Calculated properties

r2SCAN+rVV10 run on W₃MoTe₆Se₂ [P6̄m2] finished: centroid of the W-projected phonon DOS = 149 cm-1, centroid of the Mo-projected phonon DOS = 208 cm-1, centroid of the Te-projected phonon DOS = 147 cm-1, centroid of the Se-projected phonon DOS = 175 cm-1
r2SCAN run on La₃BeScS₇ [P6₃], at 300 K finished: phonon frequency below which 50% of the heat is carried for a grain size of 100 nm = 46 cm-1, phonon frequency below which 90% of the heat is carried for a grain size of 100 nm = 248 cm-1